Simulation summary

## orthorhombic BaCu₄Ag (space group Cmmm), compare: mixture
PBEsol against the same mixture relaxed again results
E(compound) − E(competing-phase mixture) in PBEsol: 81 meV atom⁻¹

## rhombohedral PbLu₁₅Bi₁₅PdO₄₈ (space group R3)
r²SCANh results
ΔHf: -2.40 eV atom⁻¹

## PtRuP8F24 (space group R3m), (21-31) surface
r²SCAN+rVV10 results
E_surf: 0.09 J m⁻²

## LuHf2Pt3Sn2Bi (space group C2221)
HSE06 with spin-orbit coupling results
calculated bandgap: 0.88 eV

## Nb4CoGa (space group P4/mcc), (100) surface, no spin
r²SCAN results
work function: 4.24 eV

## orthorhombic rhodium silicide, interstitial hydrogen atom (Hᵢ)
r²SCAN results
interstitial hydrogen binding energy: -0.59 eV
lattice volume expansion due to a single hydrogen interstitial: 4.6 Å3
change in total magnetic moment of the cell on adding one H atom: 0.00 Bohr magnetons

## rhombohedral Al₃VO₆ (space group R3)
HSE results
calculated bandgap: 3.40 eV

## CdMoTeO6 (space group P-421m)
r²SCAN results
ΔHf: -1.64 eV atom⁻¹

## rhombohedral Sc₁₅CmO₂₄ (space group R-3)
r²SCAN results
remark: the magnetic order is undecided
maximum local magnetic moment: 6.30 Bohr magnetons
saturation magnetization: 0.17 T
energy advantage of parallel spin alignment over the best alternative arrangement: 0.0 meV per magnetic atom

## cubic Mg₈NiRh₁₂CuAs₁₂ (space group Pm-3m)
r²SCAN results
K0: 126 GPa

## monoclinic Mg₉V₂O₁₂ (space group C2/m)
r²SCAN results
ΔHf: -2.87 eV atom⁻¹

## W3C2 (space group P31m)
r²SCAN results
ρ: 16.32 g/cc
energy above the convex hull of competing phases: 177 meV atom⁻¹
cohesion energy: 7.79 eV atom⁻¹
DOS(EF): 0.35 per eV per atom

## hexagonal TaNbN₂ (space group P-6m2)
r²SCAN results
K0: 346 GPa

## monoclinic RbSn₂As₂ (space group C2/m)
r²SCAN+rVV10 results
cell volume per atom: 29.3 Å^3/atom

## orthorhombic Sn₃Se (space group Pmm2)
r²SCAN+rVV10 results
cell volume per atom: 27.3 Å^3/atom

## hexagonal Pb₂Sc₁₄N₁₀S₃ (space group P-6m2)
r²SCAN results
ΔHf: -1.85 eV atom⁻¹

## tetragonal HoOI (space group P4/nmm)
HSE results
remark: 4f levels left out
calculated Eg (direct): 4.74 eV
calculated Eg^SOC: 4.17 eV

## Ag2SiTe3 (space group Cc)
HSE results
calculated Eg (direct): 1.06 eV
ρ: 5.68 g/cc

## CaTi2O4-type magnesium aluminum oxide(130) surface, against: GaN
HSE06, as a correction to r²SCAN results
E_vac − E_VBM (HSE06): 6.61 eV
EA (HSE06): -0.57 eV

## cubic Ba₈MgSc₃Nb₄O₂₄ (space group Pm-3m)
r²SCAN results
remark: the magnetic order is undecided
net magnetization: 0.02 μ_B/atom

## trigonal Ca₅Ta₄O₁₅ (space group P321)
r²SCAN results
high-frequency dielectric constant ε∞ (r2SCAN): 4.26

## ZrOs2 (space group P63/mmc), (10-13) surface
r²SCAN results
E_surf: 2.78 J m⁻²

## cubic Hg₃ZnTe₄ (space group P-43m)
HSE results
calculated Eg (direct): 0.49 eV

## NiAs-type titanium arsenide
r²SCAN results
K0: 125 GPa

## triclinic In₈Ga₇MoF₃₂ (space group P-1)
r²SCAN results
ρ: 4.89 g/cc
energy above the convex hull of competing phases: 31 meV atom⁻¹
cohesion energy: 4.05 eV atom⁻¹

## monoclinic K₂Ba₆Ge₄Te₅(12-1) surface (space group C2)
r²SCAN+rVV10 results
E_surf: 0.37 J m⁻²

## orthorhombic ThRu₂P₂(100) surface (space group Pnma)
r²SCAN results
E_surf: 1.59 J m⁻²

## monoclinic Ca₃N₄ (space group C2/m)
r²SCAN results
net magnetization: 0.00 μ_B/atom

## orthorhombic TaNiP(012) surface (space group Pnma), non-spin-polarized
r²SCAN results
E_surf: 1.99 J m⁻²

## tetragonal Cu₆As₂Se (space group P4/nmm)
r²SCAN results
cell volume per atom: 14.2 Å^3/atom

## Ba2MgAu3 (space group Pmmn)
r²SCAN results
net magnetization: 0.00 μ_B/atom

## cubic germanium(IV) sulfide (space group I-43m)
r²SCAN+rVV10 results
calculated bandgap: 2.97 eV
experiment: GeS2 (phase not stated): band gap 3.4 eV